First-principles data

[r²SCAN] ScZr2Ni2 (C2/m): elastic modulus c11 = 181 GPa, elastic modulus c12 = 81.1 GPa, elastic modulus c13 = 72.9 GPa, elastic modulus c22 = 164 GPa, elastic modulus c23 = 82.6 GPa, elastic modulus c33 = 176 GPa
[r²SCAN] MnSc2Se4 (C2/m): elastic modulus c11 = 87.5 GPa, elastic modulus c12 = 26.1 GPa, elastic modulus c13 = 40.9 GPa, elastic modulus c22 = 114 GPa, elastic modulus c23 = 36.6 GPa, elastic modulus c33 = 97.4 GPa
[r²SCAN] RbSO4F (P-1): elastic modulus c44 = 8.9 GPa, elastic modulus c55 = 12.0 GPa, elastic modulus c66 = 10.4 GPa, elastic modulus c14 = -0.4 GPa, elastic modulus c15 = 2.5 GPa, elastic modulus c16 = -0.7 GPa
[r²SCAN] Ba5Ti2N6 (P-1): elastic modulus c11 = 93.6 GPa, elastic modulus c12 = 41.6 GPa, elastic modulus c13 = 39.2 GPa, elastic modulus c22 = 127 GPa, elastic modulus c23 = 50.2 GPa, elastic modulus c33 = 101 GPa